We ran ωB97M-V//r2SCAN+rVV10 on the reaction Al* + 3 F* + 2 Ga(NMe2)3(g) → Al vacancy + AlF(NMe2)2(g) + 2 GaF(NMe2)2(g) at a top Al atom (originally bonded to 4 F and 2 O) on a-AlOF (in a rebuilt form of the surface, 1.39 nm² cell) (remark: r2SCAN+rVV10 missed its lab check on which materials etch; one site of one small amorphous model) and found that its overall reaction energy per atom removed is 5.95 eV.

When the reaction Zn* + 2 iPrOH(g) → Zn vacancy holding 2 H + Zn(OiPr)2(g) at a top Zn atom (originally bonded to 3 O) on clean wurtzite ZnO(10-10) surface (1.34 nm² cell) is calculated with ωB97M-V//r2SCAN+rVV10 (remark: r2SCAN+rVV10 missed its lab check on which materials etch), the overall reaction energy per atom removed is 0.80 eV.

When the reaction Cu* + 2 Cl* + HBr(g) → Cu vacancy + CuClBr(g) + HCl(g) at a top Cu atom (originally bonded to 4 Cl) on CuCl2(001) (1.67 nm² cell) is calculated with RPBE//r2SCAN+rVV10 (remark: r2SCAN+rVV10 missed its lab check on which materials etch; a lower magnetic state may exist; its electronic state is in doubt), the overall reaction energy per atom removed is 1.03 eV.

When the reaction Ga* + 3 F* + DME(g) → Ga vacancy + GaF3(DME)(g) (DME = 1,2-dimethoxyethane) at a top Ga atom (originally bonded to 3 F and 2 O) on fluorine-passivated β-Ga2O3(010) with 11.6 fluorine atoms per nm² (1.37 nm² cell) is calculated with r2SCAN+rVV10 (remark: not checked against measurements; the surface is metastable, as it has a lower form), the overall reaction energy per atom removed is 3.37 eV.

We ran rev-vdW-DF2//r2SCAN+rVV10 on the reaction Al* + 3 F* + 2 Hacnac(g) → Al vacancy + AlF(acnac)2(g) + 2 HF(g) (acnac = 4-iminopent-2-en-2-olate) at a top Al atom (originally bonded to 3 O and 3 F) on fluorinated α-Al2O3(0001), with 15.3 F per nm² (1.37 nm² cell) (remark: r2SCAN+rVV10 missed its lab check on which materials etch) and found that its overall reaction energy per atom removed is 3.32 eV.

We ran rev-vdW-DF2//r2SCAN+rVV10 on the reaction Zr* + 4 F* + 2 Hhfac(g) → Zr vacancy + ZrF2(hfac)2(g) + 2 HF(g) at a top Zr atom (originally bonded to already come out onto the surface, 6.4 Å from its site, and has 6 F) on fluorinated monoclinic ZrO2(-111) surface at a F coverage of 18.0 nm⁻² (in a rebuilt form of the surface, 1.33 nm² cell) (remark: r2SCAN+rVV10 missed its lab check on which materials etch; the surface has many rebuilt forms, and lower ones may exist; the surface is metastable, as it has a lower form) and found that its overall reaction energy per atom removed is 1.80 eV.

When the reaction La* + 3 F* + CH3CN(g) → La vacancy + LaF3(CH3CN)(g) at a top La atom (originally bonded to 9 F) on LaF3(0001) (1.33 nm² cell) is calculated with RPBE//r2SCAN+rVV10 (remark: not checked against measurements), the overall reaction energy per atom removed is 2.31 eV.

We ran rev-vdW-DF2//r2SCAN+rVV10 on the etch reaction CaF2(s) + 2 Hacac(g) → Ca(acac)2(g) + 2 HF(g) of CaF2 (bulk) [Fm-3m] (remark: only r2SCAN+rVV10 has a lab check's verdict) and found that its overall reaction energy per atom removed is 3.13 eV.

We ran r2SCAN+rVV10 on the reaction Y* + 3 F* + 3 Hacac(g) → Y vacancy + Y(acac)3(g) + 3 HF(g) at a top Y atom (originally bonded to 3 O and 3 F) on fluorinated (111) facet of bixbyite Y2O3 carrying 3.1 F per square nanometre (1.94 nm² cell) (remark: this method missed its lab check on which materials etch) and found that its overall reaction energy per atom removed is 7.36 eV.

We ran RPBE//r2SCAN+rVV10 on the reaction Zr* + 4 F* + 3 SiH4(g) → Zr vacancy + ZrH3F(g) + 3 SiH3F(g) at a top Zr atom (originally bonded to 6 F) on β-ZrF4(100) (1.54 nm² cell) (remark: r2SCAN+rVV10 missed its lab check on which materials etch) and found that its overall reaction energy per atom removed is 4.41 eV.

We ran r2SCAN+rVV10 on the etch reaction InF3(s) + 2 CH3OH(g) → InF(OCH3)2(g) + 2 HF(g) of bulk InF3 [R-3c] and found that its overall reaction energy per atom removed is 4.28 eV.

When the reaction Fe* + 2 Cl* + CO(g) → Fe vacancy + FeCl2(CO)(g) at a top Fe atom (originally bonded to 5 Cl) on FeCl2(10-14) (1.50 nm² cell) is calculated with RPBE//r2SCAN+rVV10 (remark: not checked against measurements; includes a rearrangement of the surface; its electronic state is in doubt; the vacancy's form may be peculiar to r2SCAN+rVV10), the overall reaction energy per atom removed is -0.53 eV.

When the reaction Co* + 2 Cl* + HCOOH(g) → Co vacancy + CoCl(HCOO)(g) + HCl(g) at a top Co atom (originally bonded to 5 Cl) on CoCl2(10-14) (1.49 nm² cell) is calculated with r2SCAN+rVV10 (remark: this method missed its lab check on which materials etch), the overall reaction energy per atom removed is 3.06 eV.

When the reaction Hf* + 4 F* + 3 Hacac(g) → Hf vacancy + HfF(acac)3(g) + 3 HF(g) at a top Hf atom (originally bonded to 6 F) on a-HfF4 (1.39 nm² cell) is calculated with RPBE//r2SCAN+rVV10 (remark: r2SCAN+rVV10 missed its lab check on which materials etch; one site of one small amorphous model), the overall reaction energy per atom removed is 1.69 eV.

We ran rev-vdW-DF2//r2SCAN+rVV10 on the reaction Al* + 3 F* + 2 SiH4(g) → Al vacancy + AlH2F(g) + 2 SiH3F(g) at a top Al atom (originally bonded to 5 F) on a-AlF3 (1.39 nm² cell) (remark: r2SCAN+rVV10 missed its lab check on which materials etch; one site of one small amorphous model) and found that its overall reaction energy per atom removed is 4.77 eV.

When the reaction La* + 3 Cl* + pyridine(g) → La vacancy + LaCl3(py)(g) (py = pyridine) at a top La atom (originally bonded to 8 Cl) on LaCl3(10-10) (1.96 nm² cell) is calculated with rev-vdW-DF2//r2SCAN+rVV10 (remark: not checked against measurements), the overall reaction energy per atom removed is 3.18 eV.

When the reaction Mg* + 2 Cl* + Hacac(g) → Mg vacancy + MgCl(acac)(g) + HCl(g) at a top Mg atom (originally bonded to 5 Cl) on MgCl2(10-14) (1.56 nm² cell) is calculated with rev-vdW-DF2//r2SCAN+rVV10 (remark: r2SCAN+rVV10 missed its lab check on which materials etch), the overall reaction energy per atom removed is 2.44 eV.

When the reaction Ba* + 2 F* + Hacac(g) → Ba vacancy + BaF(acac)(g) + HF(g) at a top Ba atom (originally bonded to 7 F) on BaF2(111) (1.48 nm² cell) is calculated with ωB97M-V//r2SCAN+rVV10 (remark: r2SCAN+rVV10 missed its lab check on which materials etch), the overall reaction energy per atom removed is 5.82 eV.

When the reaction Ni* + 2 Cl* + 2 H2(g) → Ni vacancy + NiH2(g) + 2 HCl(g) at a top Ni atom (originally bonded to 5 Cl) on NiCl2(10-14) (1.44 nm² cell) is calculated with rev-vdW-DF2//r2SCAN+rVV10 (remark: r2SCAN+rVV10 missed its lab check on which materials etch; another spin state is close in energy; its electronic state is in doubt), the overall reaction energy per atom removed is 5.79 eV.

We ran ωB97M-V//r2SCAN+rVV10 on the reaction Zn* + 2 Cl* + PMe3(g) → Zn vacancy + ZnCl2(PMe3)(g) at a top Zn atom (originally bonded to 4 Cl) on δ-ZnCl2 cut to expose its (100) plane (1.82 nm² cell) (remark: not checked against measurements) and found that its overall reaction energy per atom removed is 1.49 eV.

We ran RPBE//r2SCAN+rVV10 on the reaction Ga* + 3 F* + 3 CH4(g) → Ga vacancy + Ga(CH3)3(g) + 3 HF(g) at a top Ga atom (originally bonded to 5 F) on a-GaF3 (1.39 nm² cell) (remark: r2SCAN+rVV10 missed its lab check on which materials etch; one site of one small amorphous model) and found that its overall reaction energy per atom removed is 4.55 eV.

When the reaction In* + 3 Hhfac(g) → In vacancy holding 3 H + In(hfac)3(g) at a top In atom (originally bonded to 5 O) on clean bixbyite In2O3(111) (1.78 nm² cell) is calculated with r2SCAN+rVV10 (remark: this method missed its lab check on which materials etch), the overall reaction energy per atom removed is -1.48 eV.

When the reaction Zn* + 2 F* + TMEDA(g) → Zn vacancy + ZnF2(TMEDA)(g) (TMEDA = tetramethylethylenediamine) at a top Zn atom (originally bonded to 5 F) on ZnF2(110) (1.65 nm² cell) is calculated with r2SCAN+rVV10 (remark: not checked against measurements), the overall reaction energy per atom removed is 2.09 eV.

When the reaction Zr* + 4 F* + C2H6(g) → Zr vacancy + ZrF3(C2H5)(g) + HF(g) at a top Zr atom (originally bonded to 6 F) on β-ZrF4(100) (1.54 nm² cell) is calculated with RPBE//r2SCAN+rVV10 (remark: r2SCAN+rVV10 missed its lab check on which materials etch), the overall reaction energy per atom removed is 3.07 eV.

We ran r2SCAN+rVV10 on the reaction Pb* + 2 F* + Al(CH3)3(g) → Pb vacancy + PbF(CH3)(g) + AlF(CH3)2(g) at a top Pb atom (originally bonded to 7 F) on (111)-oriented β-PbF2 surface (1.35 nm² cell) (remark: this method missed its lab check on which materials etch; the vacancy's form may be peculiar to r2SCAN+rVV10) and found that its overall reaction energy per atom removed is 2.28 eV.

We ran rev-vdW-DF2//r2SCAN+rVV10 on the reaction Cu* + I* + CO(g) → Cu vacancy + CuI(CO)(g) at a top Cu atom (originally bonded to 3 I) on CuI(110) (1.52 nm² cell) (remark: not checked against measurements; includes a rearrangement of the surface; the vacancy's form may be peculiar to r2SCAN+rVV10) and found that its overall reaction energy per atom removed is 1.27 eV.

We ran r2SCAN+rVV10 on the reaction Ti* + 4 CH3OH(g) → Ti vacancy holding 4 H + Ti(OCH3)4(g) at a top Ti atom (originally bonded to 5 O) on bare anatase TiO2(101) (1.55 nm² cell) (remark: this method missed its lab check on which materials etch) and found that its overall reaction energy per atom removed is -0.65 eV.

When the reaction Hf* + 4 F* + NH3(g) → Hf vacancy + HfF4(NH3)(g) at a top Hf atom (originally bonded to already come out onto the surface, 6.3 Å from its site, and has 6 F) on fluorinated monoclinic HfO2(-111) surface at a F coverage of 18.3 nm⁻² (in a rebuilt form of the surface, 1.31 nm² cell) is calculated with r2SCAN+rVV10 (remark: not checked against measurements; the surface has many rebuilt forms, and lower ones may exist; the surface is metastable, as it has a lower form), the overall reaction energy per atom removed is 1.73 eV.

When the reaction Cu* + HBr(g) + PMe3(g) → CuBr(PMe3)(g) + 0.5 H2(g) at the added Cu atom (originally bonded to 3 Cu) on Cu(111) slab with an adatom (1.37 nm² cell) is calculated with RPBE//r2SCAN+rVV10 (remark: not checked against measurements), the overall reaction energy per atom removed is -1.42 eV.

When the reaction Sn* + 4 F* + CH4(g) → Sn vacancy + SnF3(CH3)(g) + HF(g) at a top Sn atom (originally bonded to 6 F) on SnF4(001) (1.65 nm² cell) is calculated with ωB97M-V//r2SCAN+rVV10 (remark: r2SCAN+rVV10 missed its lab check on which materials etch), the overall reaction energy per atom removed is 4.50 eV.

When the etch reaction Ru(s) + CO(g) → Ru(CO)(g) of bulk ruthenium [P63/mmc] is calculated with rev-vdW-DF2//r2SCAN+rVV10 (remark: only r2SCAN+rVV10 has a lab check's verdict), the overall reaction energy per atom removed is 4.38 eV.

When the reaction Sc* + 3 F* + 2 SiCl4(g) → Sc vacancy + ScFCl2(g) + 2 SiFCl3(g) at a top Sc atom (originally bonded to 6 F) on ScF3(100) surface at a six-coordinate site (1.62 nm² cell) is calculated with r2SCAN+rVV10 (remark: this method missed its lab check on which materials etch; includes a rearrangement of the surface; the vacancy's form may be peculiar to r2SCAN+rVV10), the overall reaction energy per atom removed is 3.72 eV.